Cd8S6TeSe (Pm, No. 6) / SevenNet-0 (machine-learned potential) / shear modulus (Hill average) 12.29 GPa / Young's modulus (Hill average) 33.87 GPa / Poisson's ratio (Hill average) 0.378 / longitudinal speed of sound in a polycrystal 3.588 km/s / transverse speed of sound in a polycrystal 1.592 km/s / elastic Debye temperature 176.6 K
AuAg (Pmma, No. 51) / PBEsol / volume 16.8 Å³ per atom
AuIr3Y4 (P4/mmm, No. 123), 6 GPa / r²SCAN (remark: doubtful) / density of states within about 0.2 eV of the Fermi level 0.362 states/eV per atom
CsErO2 (R-3m) / PBEsol (remark: doubtful) / hole mass (harmonic mean over directions) 3.010 m_e
NiSrBaSbO6 (F-43m, No. 216), (001) plane strained biaxially by +1% / PBEsol / volume 12.5 Å³ per atom
SnAlLiSc (Pmmm, No. 47), constrained to the ScAgAlSn lattice / HSE06 / transverse speed of sound in a polycrystal 3.424 km/s / elastic Debye temperature 416.6 K
Nb3TiSi2Sn2 (P-3m1, No. 164), P-3m1 chemical order, 20% hetero-pairs / OFR2 (remark: doubtful: it includes the strain energy of another functional's geometry) / formation energy -0.26 eV per atom
strontium orthovanadate (C2, No. 5), (001) plane strained biaxially by +0.8% / SOGGA11 (remark: doubtful) / hole mass (harmonic mean over directions) 2.992 m_e
Sn4PdNiOs2Ta4 (I-4, No. 82) / MACE-MPA-0 (machine-learned potential) / elastic constant C44 44.80 GPa / Poisson's ratio (Hill average) 0.376 / longitudinal speed of sound in a polycrystal 4.399 km/s / transverse speed of sound in a polycrystal 1.960 km/s / elastic Debye temperature 245.2 K
Ag2NiAu (P4/mmm), at 4.5 GPa / TPSS (remark: doubtful: the average over energy may be far from the value at the Fermi level itself, and can even change the other way) / density of states within about 0.2 eV of the Fermi level 0.605 states/eV per atom
Ir2Cu2Al3 (I4mm), on the lattice of Co2Cu2Al3 / PBEsol / density of states within about 0.2 eV of the Fermi level 0.203 states/eV per atom
IrCaNaH6 (P4/nmm, No. 129), (001) in-plane biaxial strain of +1.6%, no out-of-plane cell relaxation / r²SCAN / computed band gap 3.73 eV
AlBi2S4Cl (C2/m, No. 12) / vdW-DF3-opt1 (remark: doubtful: it relaxed to a cell whose proportions differ from the given one's by over 8%) / hole mass (harmonic mean over directions) 0.624 m_e
C10H9ClN2O (P-1, No. 2) / HSE06+D3 / lattice constant a 5.782 Å / lattice constant b 7.550 Å / lattice constant c 11.31 Å / density 1.506 g/cm³ / mean distance to the nearest neighbour 1.173 Å
Bi4SnTe4 (C2/m) / r²SCAN / computed band gap 0.00 eV
hafnium germanate (C2/m, No. 12) / SevenNet-0+D3(BJ) (machine-learned potential) / shear modulus (Hill average) 34.39 GPa / Young's modulus (Hill average) 95.65 GPa / Poisson's ratio (Hill average) 0.391 / longitudinal speed of sound in a polycrystal 5.321 km/s / transverse speed of sound in a polycrystal 2.255 km/s / elastic Debye temperature 323.7 K